DFT results

BaLa$_3$Sb$_3$ (space group R3c) by DFT (r2SCAN) -> density 6.28 g/cm^3, energy relative to competing phases 42 meV/atom, energy of cohesion 4.38 eV per atom, electronic density of states at the Fermi level N(E$_F$) 0.98 per eV per atom
TaW3Ir4Pt4 (space group C2/m) by DFT (r2SCAN) -> density 20.93 g/cm^3, energy of cohesion 7.31 eV per atom, electronic density of states at the Fermi level N(E$_F$) 0.599 per eV per atom
Rh3Ta4O12 (space group Immm) by DFT (r2SCAN) -> density 9.21 g/cm^3, energy relative to competing phases 253 meV/atom, energy of cohesion 6.52 eV per atom
Cs$_5$KBa$_3$Ta$_4$O$_{16}$ (space group Amm2), treated as non-magnetic by r2SCAN+rVV10 -> density 6.49 g/cm^3, energy of cohesion 5.91 eV per atom
Ca2NiPdGe2 (space group P-4m2) by DFT (r2SCAN) -> density 5.35 g/cm^3, energy relative to competing phases 97 meV/atom, energy of cohesion 4.07 eV per atom, electronic density of states at the Fermi level N(E$_F$) 0.67 per eV per atom
YAgPoO (space group P4/nmm) by DFT (r2SCAN) -> density 8.16 g/cm^3, energy relative to competing phases 64 meV/atom, energy of cohesion 4.91 eV per atom
trisilicon tetranitride (Si$_3$N$_4$) (space group P6$_3$/m) by DFT (r2SCAN) -> density 3.07 g/cm^3, energy relative to competing phases 68 meV/atom, energy of cohesion 5.95 eV per atom; vs expt.: Si3N4 (α, P31c): density 3.192 g/cm³ (polycrystal), cohesive energy 3993.2 kJ/mol, or 5.9124 eV per atom
RbBa$_2$PCl$_2$ (space group P-3m1) by r2SCAN+rVV10 -> density 3.66 g/cm^3, energy relative to competing phases 3 meV/atom, energy of cohesion 4.00 eV per atom
CuCoTe2 (space group P-3m1) by r2SCAN+rVV10 -> density 8.25 g/cm^3, energy of cohesion 3.57 eV per atom, electronic density of states at the Fermi level N(E$_F$) 0.356 per eV per atom
Heusler LiNi$_2$Ge (space group Fm-3m) by DFT (r2SCAN) -> density 7.38 g/cm^3, energy relative to competing phases 7 meV/atom, energy of cohesion 4.00 eV per atom, electronic density of states at the Fermi level N(E$_F$) 0.63 per eV per atom
Mg$_4$Ta$_6$Mo$_6$Ga$_2$C$_9$ (space group C2/m) by DFT (r2SCAN) -> density 9.06 g/cm^3, energy of cohesion 6.40 eV per atom, electronic density of states at the Fermi level N(E$_F$) 0.25 per eV per atom
Ti$_3$AlB$_4$N$_2$ (space group P6$_3$/mmc) by DFT (r2SCAN) -> density 4.62 g/cm^3, energy relative to competing phases 108 meV/atom, energy of cohesion 6.47 eV per atom, electronic density of states at the Fermi level N(E$_F$) 0.17 per eV per atom
Ti$_5$Re$_3$Ru (space group P3m1) by DFT (r2SCAN) -> density 10.95 g/cm^3, energy relative to competing phases -5 meV/atom, energy of cohesion 6.34 eV per atom, electronic density of states at the Fermi level N(E$_F$) 0.62 per eV per atom
Na$_2$Cu(SO$_4$)$_2$ (space group P-1) by r2SCAN+U+rVV10 -> density 3.04 g/cm^3, energy relative to competing phases -4 meV/atom
PbBi$_2$O$_4$ (space group I4/mmm) by r2SCAN+rVV10 -> density 9.19 g/cm^3, energy of cohesion 3.94 eV per atom
Ni$_{15}$MnO$_{16}$ (space group Immm) by r2SCAN+U -> density 6.68 g/cm^3, energy relative to competing phases 5 meV/atom
Hg$_3$ZnS$_4$ (space group Cmcm) by DFT (r2SCAN) -> density 6.50 g/cm^3, energy relative to competing phases 66 meV/atom, energy of cohesion 2.19 eV per atom
orthorhombic CsTa28Nb16Bi8 (space group Cmmm) by DFT (r2SCAN) -> density 12.41 g/cm^3, energy relative to competing phases 26 meV/atom, energy of cohesion 6.54 eV per atom, electronic density of states at the Fermi level N(E$_F$) 1.01 per eV per atom
Ti$_2$MnAl (space group Pmma) by DFT (r2SCAN) -> density 5.08 g/cm^3, electronic density of states at the Fermi level N(E$_F$) 0.22 per eV per atom
Mg$_3$Rh$_2$Pt$_2$Hg$_2$H (space group I4/mmm) by DFT-PBEsol -> density 11.96 g/cm^3, energy relative to competing phases 111 meV/atom, electronic density of states at the Fermi level N(E$_F$) 0.33 per eV per atom
Sc$_9$Zr$_{10}$N$_{20}$ (space group R-3m) by DFT (r2SCAN) -> density 5.73 g/cm^3, energy relative to competing phases 54 meV/atom, energy of cohesion 6.85 eV per atom, electronic density of states at the Fermi level N(E$_F$) 0.19 per eV per atom
Ta$_6$Nb$_3$Hg$_3$N$_4$ (space group P-31m) by DFT-PBEsol -> density 14.21 g/cm^3, energy relative to competing phases 40 meV/atom, electronic density of states at the Fermi level N(E$_F$) 0.39 per eV per atom
MnFeSi2As2 (space group C2/m) by DFT (r2SCAN) -> density 5.34 g/cm^3, energy relative to competing phases 225 meV/atom, energy of cohesion 3.90 eV per atom, electronic density of states at the Fermi level N(E$_F$) 0.24 per eV per atom
LiTi$_3$O$_2$ (space group P6$_3$/mmc) by DFT (r2SCAN) -> density 4.26 g/cm^3, energy relative to competing phases 85 meV/atom, energy of cohesion 5.45 eV per atom, electronic density of states at the Fermi level N(E$_F$) 0.68 per eV per atom